Crystal	Case	Functional	Remark	O K-edge XAS onset shift vs. the same atom in the defect-free structure [eV]	O K-edge absorption centroid shift relative to the same atom without the defect [eV]
amorphous InGaZnO4 (cooled at 270 K/ps)	O atom (neighbours Ga at 1.91 Å (which has 4 O), Zn at 1.97 Å (4 O), Zn at 2.05 Å (5 O), In at 2.63 Å (6 O); 1.75 Å from the defect) at an O vacancy (charge +2; the missing O was bonded to 1 In, 1 Ga and 1 Zn; nearest metals Ga at 1.7 Å, Zn at 2.4 Å, In at 2.9 Å, Zn at 3.1 Å and In at 3.6 Å)	r²SCAN with half a core hole	such values missed their lab check; a learned potential made the glass; the structure isn't a minimum in HSE06	-0.61	-0.62